First-principles data

When the Au8 In1 Sn2 (001) surface (C2/m, no. 12) (12.9 Å thick film) is calculated with vdW-DF, the work function is 4.46 eV.
When Mg2Ge3O8 (C2/m) is calculated with MS2 (remark: doubtful: it includes the strain energy of another functional's geometry), the formation energy is -2.08 eV per atom.
We ran DFT (PBEsol) on a Ce substitutional on Nb (Ce_{Nb}) in B1 NbC (site fraction 1/16) and found that its substitution energy is 1.98 eV.
We ran mBEEF on Sn substituting for In in Ni3In (P63/mmc) (1 in 6) and found that its density of states within about 0.4 eV of the Fermi level is 0.686 states/eV per atom, its spin polarisation near the Fermi level is -40.84 %, its net spin moment of the cell is 6.766 μB and its largest spin moment on one atom is 0.433 μB.